crystal & system & functional & remark & change in areal energy density [meV Å⁻²] \\
\hline
GaS monolayer on a polar single-layer CuInP$_2$S$_6$ substrate & √3×√3 on 1×1 cells, rotated by 30°, the polar layer strained to fit, as the polar layer's dipole switches from away from GaS to toward it & HSE06-D3(BJ) on r²SCAN+rVV10 geometries & not checked against measurements; probably too large, from the D3 term & -3.56 \\